DFT results

According to HSE06, Sc2O2Se (P6_3/mmc) has a computed band gap of 2.18 eV.
According to HSE06, BaHf3V8O24 (P-1) has a computed band gap of 2.64 eV.
According to DD-RSH-CAM with spin-orbit coupling, chalcopyrite silver aluminum telluride has a computed band gap of 2.28 eV. In experiments on AgAlTe2 (I-42d), the band gap is 2.2 eV (chalcopyrite).
At the HSE06 level, YRu3O9 (Cmc21) shows a computed band gap of 0.78 eV.
At the r²SCAN level, Zr3Ni4Sn3 (I-4m2) shows a computed band gap of 0.00 eV.
According to HSE06, Cs2CaF4 (I4/mmm) has a computed band gap of 8.30 eV.
At the HSE06 level, RbCu2I3 (Pnma) shows a computed band gap of 3.61 eV.
According to G0W0 with spin-orbit coupling, Rb3VSe4 (Pnma) has a computed band gap of 2.76 eV.
According to HSE06, T12-germanium has a computed band gap of 0.96 eV.
According to r2SCAN+rVV10, NbMoPt6 (P4/mmm) has a computed band gap of 0.00 eV.
At the HSEsol level, Mg5Cd24SnSe30 (P1) shows a computed band gap of 0.91 eV.
According to r²SCAN, Ti3Te2O12 (P312) has a computed band gap of 2.61 eV.
At the HSE06+D3 level, Cs8TaNbAs2S6 (P1) shows a computed band gap of 2.56 eV.
At the HSE06 level, GaAlN2 (I-42d) shows a computed band gap of 4.23 eV.
According to HSE06, 2H-barium manganite (P6_3/mmc) has a computed band gap of 3.94 eV.
At the r²SCAN level, ScCo2In (Pmma) shows a computed band gap of 0.00 eV.
At the HSE06 level, Sr2NiO3 (Immm) shows a computed band gap of 2.75 eV.
At the HSE06 level, scheelite-type barium molybdate (I4_1/a) shows a computed band gap of 5.58 eV. When BaMoO4 (I41/a) is measured, the optical gap is 4.47 eV (scheelite, powder, ball-milled 30 min at 850 rpm, crystallite size 27 nm, UV-Vis absorption).
At the r²SCAN level, CaNb3O6 (Immm) shows a computed band gap of 0.16 eV.
According to HSE06, EuZn15Ge16As24P8 (P1) has a computed band gap of 1.14 eV.
According to HSE06, Be2TeO5 (C2/c) has a computed band gap of 4.55 eV.
According to HSE06 with spin-orbit coupling, Li2Sn2TeSe2 (R-3m) has a computed band gap of 0.95 eV.
At the r²SCAN level, MoBAs (Pmma) shows a computed band gap of 0.00 eV.
At the r2SCAN+rVV10 level, Sn (P6222) shows a computed band gap of 0.00 eV. In experiments on Sn (α (gray tin), Fd-3m), the band gap is 0.0 eV (zero-gap).